DFT results

According to r²SCAN+rVV10, the reaction Ga* + F* + HNMe2(g) → Ga(NMe2)* + HF(g) at a top Ga atom (originally bonded to 3 F and 2 O) on fluorinated β-Ga₂O₃(010) with 11.6 F/nm² (simulation cell with a 1.37 nm² cross-section parallel to the surface) (remark: not checked against measurements; the surface is metastable, as it has a lower form) has a ligand uptake energy (negative = exothermic) of -0.48 eV. According to GGA-PBEsol, an Y(In) center in ZnInGaO₄ [R3m] (ordered host, defect in charge state 0) (remark: its small supercell probably lowers the symmetry) has a radial distance R of the 3 nearest O atoms from Y of 2.24 Å, a longitudinal force constant ΦL(Y–O) for the 3 O atoms nearest to Y of 4.5 eV/Å², a d(Y–O) for the 4th–6th nearest O atoms of 2.29 Å and a bond-stretching force constant k between Y and its 4th through 6th closest O atoms of 3.0 eV/Å². At the r²SCAN+rVV10 level, Cr-substituted polar orthorhombic ZrO₂ with Cr on 12.5% of cation sites and 3.12% of the O sites vacant to compensate it (fully relaxed, one Zr₂₈Cr₄O₆₂ SQS, uniform shift-across (SA) switching path through Pbcm, O passing through the cation planes) (remark: includes an atom's hop to another site) shows a mean anion displacement between the two polarization states, relative to the cations of 0.801 Å and an effective anion charge averaged over the switching path of -2.02 e. At the r²SCAN molecular dynamics level, the recoil ejection of SiCl from the surface of Cl-terminated Si(111) (one Cl per surface Si atom) (kick 25° from the outward normal at a random open azimuth to the group SiCl as a whole, which has 3 Si-Si bonds to the surface and whose Si lies 2.06 Å below the highest atom, 1.15 nm² cell at 0 K, one trajectory after a recoil of 9.819 eV) shows a change in potential energy ΔU at t = 115.02 fs of 6.48 eV, a change in potential energy ΔU at t = 142.56 fs of 6.88 eV, a change in potential energy ΔU at t = 176.41 fs of 6.98 eV and a change in potential energy ΔU at t = 214.72 fs of 6.92 eV.